Simulation summary

crystal & space group & system & functional & remark & result \\
\hline
Al$_{3}$Ni$_{2}$ & P$\bar{3}$m1 & sulfur trapped by the aluminum vacancy, most stable Al vacancy site, S with 5 Ni and 6 Al neighbors & PBEsol on rescaled r2SCAN geometries & not checked against measurements; the lowest interstitial has a host atom off its site, which may take a high barrier to reach; in the undisturbed crystal it would dissolve less, bind to vacancies more strongly and perhaps move faster; includes the vacancy's move to another kind of site & vacancy trapping energy of interstitial sulfur neglecting zero-point energy (positive when trapping is favorable) 2.94 eV; S–vacancy binding energy (relative to interstitial S, positive for attraction, with r2SCAN ZPE correction) 2.95 eV \\
RhAl (rhodium aluminide) & Pm$\bar{3}$m & sulfur trapped by the aluminum vacancy, S with 8 Rh and 5 Al neighbors & r2SCAN & not checked against measurements; the small cell strains the interstitial, raising its energy & vacancy trapping energy of interstitial sulfur neglecting zero-point energy (positive when trapping is favorable) 3.46 eV; vacancy trapping energy of interstitial sulfur with zero-point correction (positive when trapping is favorable) 3.50 eV \\